Simulation summary

Task: estimate the DD-PBE0 on HSE06 geometries result for Ir on Al's site in wurtzite AlN (space group P63mc) (charge 0, spin 1, about C3v symmetry, nucleus: N with 3 Al at 1.85 to 1.88 Å and 1 Ir at 2.07 Å, 2.07 Å from the atom with the most spin, mean of 3 alike).
Answer: isotropic ¹⁴N hyperfine coupling a 6.28 MHz, axial ¹⁴N hyperfine coupling b (A∥ = a + 2b) -2.24 MHz, quadrupole coupling eQVzz/h of ¹⁴N 1.90 MHz and net spin on the atom (in its Voronoi cell) 0.172 electrons

Task: estimate the PBEsol on HSE06 geometries result for Sn on Ga's site next to a vacancy of Ga in wurtzite GaN (space group P63mc) (charge +1, spin 3/2, about Cs symmetry, nucleus: N with 3 Ga at 1.93 to 1.94 Å, with the most spin, mean of 2 alike) (remark: the ground state is unsure).
Answer: isotropic ¹⁴N hyperfine coupling a 8.25 MHz, axial ¹⁴N hyperfine coupling b (A∥ = a + 2b) 10.5 MHz, quadrupole coupling eQVzz/h of ¹⁴N 2.93 MHz and net spin on the atom (in its Voronoi cell) 0.710 electrons